Calculated properties

[r2SCAN] cubic Zn2IrNb (F-43m): formation energy = -0.4 eV atom⁻¹
[r2SCAN] cubic GaCo7 (Fm-3m): formation energy = 0.0 eV atom⁻¹
[r²SCAN+rVV10] monoclinic Al2SbAsO8 (P2): formation energy = -2.3 eV atom⁻¹
[r2SCAN] Al2HfO5 (Cmcm): formation energy = -3.4 eV atom⁻¹
[r2SCAN] orthorhombic Ga2ZnTi (Pmma): formation energy = -0.4 eV atom⁻¹
[r²SCAN+rVV10] monoclinic WBa2O3F4 (Cc): formation energy = -3.5 eV atom⁻¹
[r²SCAN+rVV10] monoclinic TcAg12As3Se16 (Cm): formation energy = -0.1 eV atom⁻¹
[r²SCAN+rVV10] monoclinic InSbO2F4 (P21/c): formation energy = -2.3 eV atom⁻¹
[r²SCAN+U] orthorhombic Mo4IrScO12 (Cmm2): formation energy = -2.1 eV atom⁻¹
[r²SCAN+rVV10] rhombohedral In3ZnAs3Se (R3m): formation energy = -0.4 eV atom⁻¹
[r²SCANh] Sr16Ti7IrO31F (P4mm): formation energy = -3.2 eV atom⁻¹
[r2SCAN] orthorhombic Al2Cu4Y3 (Amm2): formation energy = -0.4 eV atom⁻¹
[r²SCAN+rVV10] Mg4AlSbTe4 (I-4): formation energy = -0.8 eV atom⁻¹
[r²SCAN+rVV10] ZnGaSnSb3 (Imm2): formation energy = -0.1 eV atom⁻¹
[r2SCAN] Hf6Hg4C5 (P-3m1): formation energy = -0.8 eV atom⁻¹
[r2SCAN] triclinic Ru2Sr2O9 (P-1): formation energy = -1.6 eV atom⁻¹
[r2SCAN] orthorhombic TiBaN2 (Cmce): formation energy = -1.5 eV atom⁻¹
[r²SCAN+rVV10] CsYAl4CTe6 (F-43m): formation energy = -0.7 eV atom⁻¹
[r2SCAN] BeGeSi2As2 (Cmc21): formation energy = -0.2 eV atom⁻¹
[r2SCAN] cubic Be4OsGe (F-43m): formation energy = -0.2 eV atom⁻¹
[r²SCAN+rVV10] monoclinic BeLiB5As (P21/c): formation energy = -0.2 eV atom⁻¹
[r2SCAN] cubic Mo3CuCaNa3O12 (Ia-3): formation energy = -2.2 eV atom⁻¹
[r2SCAN] monoclinic NbHf5C6 (C2/m): formation energy = -1.0 eV atom⁻¹
[r²SCAN+U] rhombohedral Mo12CrFe7O48 (R3): formation energy = -1.9 eV atom⁻¹
[r²SCAN+rVV10] rhombohedral Al3YI12 (R3c): formation energy = -0.9 eV atom⁻¹
[r²SCAN+rVV10] monoclinic Zn2CdCl5 (C2/m): formation energy = -1.3 eV atom⁻¹
[r2SCAN] triclinic Hf23PaScSi7O64 (P1): formation energy = -3.6 eV atom⁻¹
[r2SCAN] half-Heusler NiMnSb: formation energy = -0.4 eV atom⁻¹
[r2SCAN] Re2CoOs (Cmcm): formation energy = 0.0 eV atom⁻¹
[r²SCAN+rVV10] tetragonal MnHgTe2 (P-4m2): formation energy = -0.3 eV atom⁻¹
[r²SCAN+rVV10] orthorhombic Nb3Ta4Te14 (Ama2): formation energy = -0.4 eV atom⁻¹
[r²SCAN+rVV10] monoclinic BeZnMg3Te5 (P21): formation energy = -0.8 eV atom⁻¹